{"formula": "TiAl3-type TaPd3", "xc": "RPBE + Boltzmann transport", "remark": "the same calculation in r2SCAN missed its lab check", "ρ_ph along the a axis at 373 K [μΩ-cm]": 12.4, "c-axis phonon-limited resistivity at 373 K [μΩ-cm]": 18.1, "direction-averaged phonon-limited resistivity at 373 K [μΩ-cm]": 13.9}